DFT results

When ReS8TaW2 (P-6m2) ([11-20] axis strained uniaxially by -2%) is calculated with PBE+D3(BJ), the magnetic moment per atom is 0.1 Bohr magnetons per atom.
When zinc tin nitride (P-6m2) is calculated with PBE+D3(BJ), the heat of formation is 0.7 eV per atom.